DFT results

Compound  Symmetry  Case  Method  Remark  Result
the reaction HCOOH* → CHOH* + O* on Rh(111) precovered with 3.0 CH2CHCH2 per nm²  -  1.01 nm² cell  rev-vdW-DF2  this method missed its lab check on clean surfaces' barriers  E_a from the adsorbed reactant 0.84 eV; E_a,rev (from separately adsorbed products) 0.75 eV; apparent activation energy relative to the gas-phase reactant 0.31 eV; TS energy shift, covered minus clean surface, gas-referenced 0.01 eV
Mg segregated at the Σ5 (310)[001] symmetric tilt grain boundary in fcc Cu  -  solute at the most compressed Cu site of the GB, 1 atom per 0.81 nm²  r2SCAN  this method missed its lab check  energy of the segregated solute minus that of the solute on a substitutional site in bulk Cu 0.05 eV
Si (Fd-3m) doped with 0.781 at.% substitutional Sb (3.9×10²⁰ cm⁻³)  -  periodic dopants in the neutral charge state, lattice vectors of the r2SCAN-relaxed undoped host, spin-orbit effects omitted  TASK on r²SCAN geometries  the same calculation in HSE06 missed its lab check  E_F − E_V 1.170 eV; electron Drude effective mass 0.318 mₑ; plasma energy E_p without background dielectric screening 1.30 eV
AlH(N(CH3)3) adsorbate on Mo(110)  -  -  optB88-vdW//rev-vdW-DF2  the same calculation in rev-vdW-DF2 missed its lab check  formation energy referenced to solid Al and gas-phase CH4, NH3 and H2 0.04 eV
HfZrO4  Pc  Al on Zr's site next to C on O's site, an ordered alloy, in its lowest form at each charge  HSE06  the supercell may bias an open shell's anisotropy; not checked against measurements  formation energy change ΔE_form of the defect in charge state 0 for a -1.5% hydrostatic change in cell volume 77 meV; formation energy change ΔE_form of the defect in charge state 0 for a +1.5% hydrostatic change in cell volume -87 meV; change in defect formation energy at -2% biaxial strain in the (001) plane for charge state 0 -54 meV; change in defect formation energy at +2% biaxial strain in the (001) plane for charge state 0 -14 meV; ΔE_f (q = 0) at -1% strain under uniaxial stress along [100] -34 meV; ΔE_f (q = 0) at +1% strain under uniaxial stress along [100] 27 meV
gas-phase reaction RuCl3Br⁻ → RuCl2Br + Cl⁻  -  -  ωB97M-V//ωB97X-D3(BJ)  not checked against measurements  energy change on dissociation at 0 K 2.99 eV
diamond cubic Si  Fd-3m  interstitial Sc, net spin 0 μB at charge +3 and 1 μB at charge +2  r2SCAN  one charge would lose its carrier to a band; from an extrapolated curve; such barriers missed their lab check, and real ones can be far lower  hole capture barrier E_b (classical, CCD, initial charge state q = +2) 0.11 eV
rutile TiO2 with 1 B for Ti and 1 Ta for Ti in 8 formula units  -  lowest arrangement found, stress-free, space group P1, the ideal rutile cell's axes a ≤ b  LDA  the same calculation in PBEsol on the r2SCAN+rVV10 structure missed its lab check  clamped-ion permittivity ε_∞,a 6.23; b-axis optical permittivity 6.41; high-frequency relative permittivity parallel to the c axis 7.30
a-In-Ga-O (cation ratio In:Ga = 1:5)  -  O atom (bonded to 3 Ga; 3.88 Å from the defect) at interstitial H (charge -1; as H on metal; nearest metals Ga at 1.6 Å, Ga at 2.0 Å, Ga at 2.4 Å, In at 3.1 Å and Ga at 3.2 Å)  HSE06 on r²SCAN geometries  such values missed their lab check; a learned potential made the glass; usually not the lowest form at this charge  C_Q (e²qQ/h) of ¹⁷O 3.76 MHz
Ta on Mo's site in free-standing monolayer 2H-MoTe2  -  -  dielectric-dependent range-separated hybrid r²SCAN  depends on the cell's size; a charge is only barely stable; such values missed their lab check  (+/0) CTL above the VBM 0.07 eV; (+/0) CTL below the CBM 1.83 eV; ε(+1/0) − E_vac -5.33 eV
N dangling bond (backed by two Si) with added H near the interface of SiO2 on Si3N4 (model 2)  -  1.2 Å into the a-Si3N4 from interface 2  HSE06  one site in one model; a lower structure may be missing; not checked against measurements  passivation reaction energy at the midgap Fermi level of amorphous Si3N4, chemical potential set by H2 molecules (negative if exothermic) -2.11 eV
amorphous multicomponent oxide with In, Ga and Zn cations in a mole ratio of 1:1:2  -  In atom (neighbours O at 2.06, 2.07, 2.10, 2.30 and 2.34 Å; nearest metal Ga at 3.08 Å; 5.64 Å from the defect) at an O vacancy (charge +1; the missing O was bonded to 1 In and 2 Zn; nearest metals Zn at 2.0 Å, Zn at 2.3 Å, In at 2.3 Å, Ga at 3.3 Å and Ga at 3.5 Å)  LAK on r²SCAN geometries  not checked against measurements; a learned potential made the glass; it may ionize in a larger cell; the isotropic part lacks core polarization; this form is never the stable one in HSE06  ¹¹⁵In hyperfine tensor average (A_xx + A_yy + A_zz)/3 117 MHz; principal ¹¹⁵In hyperfine coupling constant of least magnitude 116 MHz; intermediate-magnitude principal value of the ¹¹⁵In hyperfine tensor 117 MHz; principal value of A(¹¹⁵In) with the largest magnitude 118 MHz
cubic diamond (carbon)  -  Vac_C-O_C pair, charge -2, spin 1, about Cs symmetry, nucleus: C with 4 C at 1.53 to 1.55 Å, 2.43 Å from the atom with the most spin  HSE06  -  smallest-magnitude principal value of the ¹³C hyperfine tensor 12.9 MHz; principal ¹³C hyperfine coupling constant of intermediate magnitude 13.0 MHz; largest-magnitude principal component of the carbon-13 HFC tensor 18.7 MHz; part of the ¹³C hyperfine constant a_iso due to core-electron spin polarization -1.70 MHz
substrate-free HfO2 film 8 cation layers thick, cut parallel to the (011) plane of the monoclinic P21/c crystal  -  double-sided NH3 adsorption, 1 per side per 37 Å² cell  PBEsol on r²SCAN+rVV10 geometries  not checked against measurements  specific surface energy (mean of both faces, relative to the crystal and free NH3 at 0 K) 0.90 J m-2; relative energy ΔE taking the bulk m-phase (P21/c) and isolated NH3 at 0 K as zero 260.5 meV per cation; energy of adsorption on the initially bare film, per NH3 (negative when energetically favoured) -1.718 eV
aluminum nitride  -  P_Al defect, charge +1, spin 1/2, about Cs symmetry, nucleus: Al with 4 N at 1.87 to 1.93 Å, 3.18 Å from the atom with the most spin  DD-PBE0 on HSE06 geometries  this charge is never the stable one; the isotropic part lacks core polarization  isotropic component of the aluminum-27 hyperfine interaction 72.8 MHz; axial hyperfine coupling constant b of ²⁷Al with A∥ = a + 2b 4.09 MHz
baddeleyite (zirconium dioxide)  -  Vac_O-Cl_O pair, charge -2, spin 1/2, on the O site with 4 Zr at a mean 2.21 Å and the O site with 3 Zr at a mean 2.09 Å, about C1 symmetry, nucleus: Zr with 7 O at 2.05 to 2.40 Å, 5.65 Å from the atom with the most spin  DD-PBE0 on HSE06 geometries  hardly checked against measurements for such a metal; much of the isotropic part may be the PAW potential's error; the isotropic part is numerically unsure by about 3 MHz; the orbital term is left out, and may be large; the isotropic part lacks core polarization  isotropic hyperfine parameter a for zirconium-91 -13.0 MHz
reaction MoF6* + SiH3* → MoF5* + SiH3F* on Si-terminated hexagonal MoSi2(10-11)  -  -  harmonic transition-state theory on RPBE//rev-vdW-DF2  the surface itself rearranges; only an estimate, as no saddle converged; further bonds break past the saddle  log₁₀(k_1/s⁻¹), forward step, per site with θ = 1 for each adsorbed reactant, T = 200 °C -6.6; log₁₀(k_1/s⁻¹), forward step, per site with θ = 1 for each adsorbed reactant, T = 300 °C -3.2; log₁₀(k_1/s⁻¹), forward step, per site with θ = 1 for each adsorbed reactant, T = 400 °C -0.9; base-10 logarithm of the per-site reverse rate constant in s⁻¹ at 300 °C and unit coverages -4.1
pseudomorphic Zn overlayer on Ir(110)  -  -  RPBE  the same calculation in r2SCAN+rVV10 missed its lab check on wetting  ΔE per atom for adding monolayer 1 from unstrained bulk metal (< 0 for wetting) -1.34 eV; layer 2 addition energy per atom, relative to the equilibrium bulk metal 0.08 eV; layer 3 addition energy per atom, relative to the equilibrium bulk metal -0.11 eV; Δγ = (E_ML/sub − E_sub − N E_bulk)/A -2.01 J m-2; binding energy per atom of the first monolayer relative to free atoms (positive = bound) 2.08 eV; burial energy per atom of the first monolayer, below the substrate's top layer 1.08 eV
the reaction BH3* → BH2* + H* on Ru(0001) precovered with 2.5 acac per nm²  -  1.59 nm² cell, acac: acetylacetonate  optB88-vdW//rev-vdW-DF2  the same calculation in rev-vdW-DF2 missed its lab check on clean surfaces' barriers; the clean surface's cell may differ in width; the top lies below the separated reactants or products  TS energy shift, covered minus clean surface, gas-referenced -0.03 eV
amorphous InGaZnO4 of low density (4.75 g/cm³)  -  interstitial H (charge 0; as H on metal; nearest metals Zn at 1.6 Å, In at 2.1 Å, Zn at 3.2 Å, In at 3.5 Å and Ga at 3.6 Å)  LAK on r²SCAN geometries  not checked against measurements; a learned potential made the glass; the structure isn't a minimum in HSE06; this form is never the stable one in HSE06  standard deviation of the full EPR spectrum due to In, Ga and H hyperfine splittings 24.9 mT; residual In, Ga and H hyperfine-induced ESR width without the dominant nucleus (SD of the full spectrum about its centre) 11.4 mT; spin participation ratio (as a fraction of a cell of about 170 atoms) 0.046
(Zn, Hf) co-doped layered hexagonal GaN with 16.7% Zn and 16.7% Hf on the cation sites, layers held flat  -  no applied stress, one SQS realization with cell contents Ga32Zn8Hf8N48  LDA  not checked against measurements  energy above the wurtzite phase 274.7 meV per formula unit
pristine wurtzite ZnO(10-10)  -  etch step *Zn + *OH + HF(g) → *Zn-F + H2O(g) (HF turning OH into H2O; once the site has reacted with 1 HF), 1.34 nm² slab model  r²SCAN+rVV10  not checked against measurements  overall reaction energy (isolated reactants to isolated products) -0.17 eV
the reaction CNH* → NH* + C* on Si-terminated IrSi(011) (axes b < a < c)  -  -  rev-vdW-DF2  -  transition-state C–N bond length for the bond being broken 2.20 Å; magnitude of the imaginary vibrational wavenumber at the saddle point, slab kept rigid 225 cm-1; net Bader charge on the adsorbate in the activated complex -1.23 e; ΔE_ZPE‡ for the forward reaction -0.09 eV
hexagonal La2O3  P-3m1  N on O's site next to a vacancy of La, charge +1, spin 1/2, on the O site with 4 La at a mean 2.39 Å, about C1 symmetry, nucleus: O with 1 N at 1.37 Å and 3 La at 2.55 to 2.58 Å, 1.37 Å from the atom with the most spin  HSE06  -  principal component of A(¹⁷O) with the smallest absolute value 9.01 MHz; ¹⁷O principal hyperfine coupling constant (middle by magnitude) 11.2 MHz; ¹⁷O A-tensor eigenvalue of largest magnitude -64.4 MHz; core-polarization contribution to the ¹⁷O isotropic hyperfine coupling constant 18.6 MHz
amorphous multicomponent oxide with In, Ga and Zn cations in a mole ratio of 4:2:3  -  In atom (neighbours O at 2.08, 2.12, 2.13, 2.24 and 2.25 Å; nearest metal Ga at 3.19 Å; 2.34 Å from the defect) at an O vacancy (charge +2; the missing O was bonded to 2 In and 1 Ga; nearest metals In at 2.3 Å, In at 2.3 Å, Ga at 2.4 Å, Zn at 2.6 Å and Zn at 3.4 Å)  r2SCAN  such values missed their lab check, which had only other elements; a learned potential made the glass  QCC C_Q for In-115 -225 MHz; quadrupolar asymmetry parameter η_Q 0.79
Ge in place of one Si atom 5.1 Å below the Si-terminated PtSi(011) surface  -  axes b < a < c  RPBE on rescaled rev-vdW-DF2 geometries  the same calculation in rev-vdW-DF2 missed its lab check on pure metals  Ge_Si defect formation energy with chemical potentials from solid Ge and solid Si 0.49 eV
alpha-Al2O3  R-3c  Nb on Al's site, in its lowest form at each charge  r2SCAN  not checked against measurements  relaxation volume in charge state 0 10.7 Å³
interstitial hydrogen in amorphous indium gallium oxide (In:Ga = 3:1)  -  q = -1, H attached to an O that binds Ga at 1.85 Å, In at 2.27 Å and In at 2.40 Å, with the second-nearest O 1.99 Å from H  r2SCAN  a learned potential made the glass; this method's wavenumbers just missed their lab check  harmonic vibrational frequency of the O-H stretch 3548 cm-1; bond length d(O-H) 0.977 Å; Bader charge on H 0.62 e
elementary step Al(Me-AMD)I* → Al(Me-AMD)* + I* over the Al–Sc-terminated (111) surface of Al3Sc  -  Me-amd: N,N'-dimethylacetamidinate  rev-vdW-DF2  -  transition-state Al–I bond length for the bond being broken 3.25 Å; magnitude of the imaginary vibrational wavenumber at the saddle point, slab kept rigid 59 cm-1; net Bader charge on the adsorbate in the activated complex -0.41 e; ΔE_ZPE‡ for the forward reaction -0.01 eV
gas-phase reaction ScCl2(NHtBu) → ScCl2 + NHtBu  -  -  a collision-limit estimate on PBE0-D3(BJ)  not checked against measurements  log10 of an upper bound on the high-pressure rate constant in s⁻¹ at 200 °C -23.7; log10 of an upper bound on the high-pressure rate constant in s⁻¹ at 300 °C -16.1; log10 of an upper bound on the high-pressure rate constant in s⁻¹ at 400 °C -10.8
α-quartz SiO2(0001) with 9.7 geminal silanols per nm²  -  band of the bend of OH bonded to Si (the higher in wavenumber of 2 such; 7 modes per cell), A_cell = 1.4 nm²  r²SCAN+rVV10  such values missed their lab check in r2SCAN+rVV10  harmonic wave number of the lowest-energy mode in the band 1062 cm-1; highest harmonic frequency in the band 1097 cm-1
gas-phase dissociative ionization e⁻ + EtCpH → C7H9⁺ (SMILES C[CH]C1=CC=CC1) + H + 2 e⁻  -  parent molecule: 1-ethylcyclopentadiene  PBE0-D3(BJ)//ωB97X-D3(BJ)  -  thermodynamic threshold (T = 0 K) 9.71 eV